We ran r²SCAN on an In atom (neighbours O at 2.09, 2.11, 2.14, 2.14 and 2.29 Å; nearest metal Ga at 3.08 Å; 3.05 Å from the defect) at an O vacancy holding two H (charge +1; as H2; the missing O was bonded to 1 Ga and 2 Zn; nearest metals Ga at 1.8 Å, Zn at 2.6 Å, Zn at 2.8 Å, In at 3.1 Å and Ga at 3.7 Å) in a-InGaZnO4 (low density, 4.75 g/cc) (remark: not checked against measurements; a learned potential made the glass; the structure isn't a minimum in HSE06; this method's Ga and In couplings were 30 to 70% too small in two measured radicals; the isotropic part lacks core polarization; this form is never the stable one in HSE06) and found that its isotropic ¹¹⁵In HFCC is -22.9 MHz, its principal hyperfine parameter Aii of ¹¹⁵In (smallest in magnitude) is -20.6 MHz, its intermediate-magnitude principal value of the ¹¹⁵In hyperfine tensor is -23.3 MHz and its largest-magnitude principal value of the ¹¹⁵In hyperfine tensor is -24.8 MHz.
When an In atom (neighbours O at 2.09, 2.18, 2.20, 2.22 and 2.23 Å; nearest metal Ga at 3.26 Å; 2.3 Å from the defect) at an O vacancy (charge +1; the missing O was bonded to 2 In and 1 Ga; nearest metals Ga at 1.9 Å, In at 2.2 Å, In at 2.3 Å, Zn at 2.9 Å and In at 3.7 Å) in amorphous multicomponent oxide with In, Ga and Zn cations in a mole ratio of 1:2:1 is calculated with r²SCAN (remark: not checked against measurements; a learned potential made the glass; this method's Ga and In couplings were 30 to 70% too small in two measured radicals; the isotropic part lacks core polarization; this form is never the stable one in HSE06), the isotropic ¹¹⁵In HFCC is 188 MHz, the principal hyperfine parameter Aii of ¹¹⁵In (smallest in magnitude) is 178 MHz, the intermediate-magnitude principal value of the ¹¹⁵In hyperfine tensor is 178 MHz and the largest-magnitude principal value of the ¹¹⁵In hyperfine tensor is 208 MHz.
When an In atom (neighbours O at 2.11, 2.12, 2.13 and 2.23 Å; nearest metal Ga at 3.09 Å; 1.96 Å from the defect) with the most spin in its sphere at an O vacancy (charge +1; the missing O was bonded to 1 In, 2 Ga and 1 Zn; nearest metals In at 2.0 Å, Ga at 2.0 Å, Zn at 2.5 Å, Ga at 2.5 Å and Ga at 3.5 Å) in amorphous multicomponent oxide with In, Ga and Zn cations in a mole ratio of 3:2:1 is calculated with LAK on r2SCAN geometries (remark: not checked against measurements; a learned potential made the glass; the isotropic part lacks core polarization; this form is never the stable one in HSE06), the isotropic ¹¹⁵In HFCC is 1633 MHz, the principal hyperfine parameter Aii of ¹¹⁵In (smallest in magnitude) is 1549 MHz, the intermediate-magnitude principal value of the ¹¹⁵In hyperfine tensor is 1550 MHz and the largest-magnitude principal value of the ¹¹⁵In hyperfine tensor is 1801 MHz.
We ran LAK on r2SCAN geometries on an In atom (neighbours O at 2.09, 2.21, 2.25, 2.33 and 2.35 Å; nearest metal Ga at 3.15 Å; 2.07 Å from the defect) with the most spin in its sphere at an O vacancy (charge +1; the missing O was bonded to 3 In; nearest metals In at 2.0 Å, In at 2.1 Å, In at 2.5 Å, Ga at 3.4 Å and In at 3.4 Å) in amorphous In-Ga mixed oxide with a molar In-to-Ga ratio of 1:1 (remark: not checked against measurements; a learned potential made the glass; the isotropic part lacks core polarization; this form is never the stable one in HSE06) and found that its isotropic ¹¹⁵In HFCC is 3890 MHz, its principal hyperfine parameter Aii of ¹¹⁵In (smallest in magnitude) is 3800 MHz, its intermediate-magnitude principal value of the ¹¹⁵In hyperfine tensor is 3801 MHz and its largest-magnitude principal value of the ¹¹⁵In hyperfine tensor is 4069 MHz.
When an In atom (neighbours O at 2.14, 2.22, 2.23, 2.24, 2.26 and 2.29 Å; nearest metal Zn at 2.91 Å; 4.82 Å from the defect) at an O vacancy (charge +1; the missing O was bonded to 1 In and 2 Zn; nearest metals Zn at 1.7 Å, Zn at 1.9 Å, In at 2.4 Å, In at 3.4 Å and Zn at 3.6 Å) in amorphous In-Zn mixed oxide with a molar In-to-Zn ratio of 1:1 is calculated with HSE06 on r2SCAN geometries (remark: not checked against measurements; a learned potential made the glass; it may ionize in a larger cell; this method's Ga and In couplings were 30 to 70% too small in two measured radicals; the isotropic part lacks core polarization; this form is never the stable one in HSE06), the isotropic ¹¹⁵In HFCC is 101 MHz, the principal hyperfine parameter Aii of ¹¹⁵In (smallest in magnitude) is 100 MHz, the intermediate-magnitude principal value of the ¹¹⁵In hyperfine tensor is 100 MHz and the largest-magnitude principal value of the ¹¹⁵In hyperfine tensor is 103 MHz.
When the metal with the most spin at an O vacancy (charge +1) in amorphous In-Ga mixed oxide with a molar In-to-Ga ratio of 2:1 is calculated with r²SCAN (remark: not checked against measurements; a learned potential made the glass; this method's Ga and In couplings were 30 to 70% too small in two measured radicals; the isotropic part lacks core polarization; such forms are almost never the stable ones; most sites may ionize in a larger cell; some sites aren't minima in HSE06), the isotropic ¹¹⁵In hyperfine coupling (mean over 9 sites where that is In) is 2465 MHz, the Fermi-contact term of the ¹¹⁵In hyperfine interaction (lowest value among 9 sites where that atom is In) is 1479 MHz, the highest ¹¹⁵In Fermi contact hyperfine coupling over 9 sites where the metal in question is In is 4152 MHz and the scatter (1σ) of the isotropic ¹¹⁵In hyperfine coupling (over 9 sites where that is In) is 938 MHz.
When an In atom (neighbours O at 2.08, 2.09, 2.18, 2.39 and 2.53 Å; nearest metal Zn at 3.24 Å; 1.98 Å from the defect) with the most spin in its sphere at an O vacancy (charge +1; the missing O was bonded to 3 In; nearest metals In at 2.0 Å, In at 2.0 Å, In at 2.2 Å, Ga at 3.5 Å and Zn at 3.7 Å) in amorphous multicomponent oxide with In, Ga and Zn cations in a mole ratio of 3:1:2 is calculated with HSE06 on r2SCAN geometries (remark: not checked against measurements; a learned potential made the glass; this method's Ga and In couplings were 30 to 70% too small in two measured radicals; the isotropic part lacks core polarization; this form is never the stable one in HSE06), the isotropic ¹¹⁵In HFCC is 1914 MHz, the principal hyperfine parameter Aii of ¹¹⁵In (smallest in magnitude) is 1856 MHz, the intermediate-magnitude principal value of the ¹¹⁵In hyperfine tensor is 1857 MHz and the largest-magnitude principal value of the ¹¹⁵In hyperfine tensor is 2029 MHz.